Simulation summary

Task: estimate the r2SCAN result for Ge1 Pt4 Si2 Sn1 Zr4 [Pm, monoclinic] (+2.4% uniaxial deformation along [001], cell otherwise fixed) (remark: doubtful).
Answer: electron effective mass m* 1.09 m0